Calculated properties

At the r²SCAN level, cleavage along the (110) plane of cubic ruthenium monosilicide (RuSi) (Pm3̄m, #221) (interlayer spacing 2.06 Å at the cut, mixed Ru/Si termination on both faces) (remark: not checked against measurements) shows a relaxed W_sep (1×1 cell, total for the two surfaces) of 3.34 J m-2, an ideal work of separation W_sep to create two unrelaxed surfaces of 3.68 J m-2, a critical cleavage stress σ_c for rigid separation of 31.0 GPa, an opening displacement at peak traction of 0.37 Å and an unrelaxed cleavage energy per broken bond of 0.34 eV.
According to r²SCAN, Li2PtIn (F-43m) (r2SCAN structure) has an areal ballistic conductance for transport normal to the (001) plane of 0.818 ×10¹⁵ S/m², an areal ballistic conductance for transport normal to the (110) plane of 0.779 ×10¹⁵ S/m² and an areal ballistic conductance for transport normal to the (111) plane of 0.785 ×10¹⁵ S/m².
According to ωB97M-V//r2SCAN+rVV10, an inhibitor layer of (dimethylamino)trimethylsilane (bound by SiMe3(NMe2) + H* → SiC3H9* + C2H7N) on α-cristobalite SiO2(101) with 4.9 single silanols per nm² (1.63 nm² cell) (remark: r2SCAN+rVV10 missed its lab check on layers' densities and losses) has a coverage at saturation, defined by site exhaustion or by further molecules gaining over 0.5 eV less than the first of 2.5 molecules per nm².
According to r2SCAN+rVV10, ZrO₂:Zn,W (3.12 and 3.12 cat%, respectively) in the monoclinic P21/c phase (zero stress, one Zr₃₀ZnWO₆₄ special quasirandom structure (SQS)) has a crystal density of 5.978 g/cm³ and an effective polar phonon frequency of 341 1/cm.
At the optB88-vdW//rev-vdW-DF2 level, Co(0001) with adsorbed CHCHC(CHC)CHC (remark: the same calculation in rev-vdW-DF2 missed its lab check) shows a formation energy with CH₄(g) and H₂(g) as reference states of 7.95 eV.
At the HSE06//r2SCAN+rVV10 level, Si(100)-(2×1), with one H on each dimer atom, after replacing 0.8 H per nm² by F (1.18 nm² cell) (remark: r2SCAN+rVV10 missed its lab check on level shifts) shows a VBM of the upper half of the slab vs. vacuum of -5.65 eV and a CBM of the slab's upper half vs. vacuum of -3.81 eV.
According to r2SCAN+rVV10 on r2SCAN geometries, a single La impurity in OSG (SiCOH) with a CH3/Si ratio of 1 (charge 0 e, most stable site in each amorphous cell, cell-averaged) (remark: not checked against measurements; the glass is a bond-switching model) has a dissolution energy relative to bulk La of 0.95 eV and an E_sol (ref. free La atom) of -3.26 eV.
According to HISS, near-interface Ge_In plus H in an a-HfO₂/a-In₃GaZn₂O₈ stack (3.3 Å into the a-In₃GaZn₂O₈ from interface 1) (remark: one site in one model; the glass itself may hold the carrier; its depth differs with its charge; the same calculation in HSE06 missed its lab check) has a (+2/0) charge transition level above the VBM of amorphous In₃GaZn₂O₈ of 2.94 eV.
According to PBEsol, polar orthorhombic (Pca21) HfO2 with Ce on 6.25% of the cation sites ((111) film at +2% biaxial strain, one quasi-random Hf30Ce2O64 cell, single domain, axis 1 the long one and 3 along the polarization as counted from fluorite) (remark: not checked against measurements) has a piezoelectric constant e33 of -1.38 C/m², a piezoelectric constant e31 of -2.35 C/m², a piezoelectric constant e32 of -1.60 C/m², a piezoelectric constant e15 of -0.38 C/m² and a piezoelectric constant e24 of 0.68 C/m².
At the r2SCAN+rVV10//rev-vdW-DF2 level, the reaction Cu(hfac)(vtms)* → Cu(hfac)* + vtms* on Al-terminated θ-CuAl2(001) precovered with 5.5 CH3 per nm² (1.83 nm² cell, hfac: hexafluoroacetylacetonate, vtms: vinyltrimethylsilane, SiC5H12) (remark: the same calculation in rev-vdW-DF2 missed its lab check on clean surfaces' barriers; the saddle has no imaginary mode on a rigid slab; the surface itself rearranges; the layer rearranges into a higher form than its reference, and a lower one may exist; further bonds break past the saddle) shows a transition-state energy referenced to the vapour-phase reactant of -1.12 eV.
According to LDA, wurtzite ZnO with Sc on 4.17% of the cation sites and compensating vacancies on 2.08% of the cation sites (stress-free, one quasi-random Zn45Sc2O48 cell, single domain) (remark: the same calculation in r2SCAN+rVV10 missed its lab check) has a piezoelectric charge constant d31 of -13.2 pm/V and a piezoelectric charge constant d15 of -13.6 pm/V.
According to PBE0-D3(BJ) on a saddle from the learned potential OrbMol-v2, the bimolecular gas-phase insertion step SiCl₂ + In(CH₃)₃ → In(SiCl₂CH₃)(CH₃)₂ (remark: not checked against measurements; DFT didn't confirm this saddle) has an electronic energy of the singlet transition state relative to the separated reactants of -24.3 kJ mol⁻¹.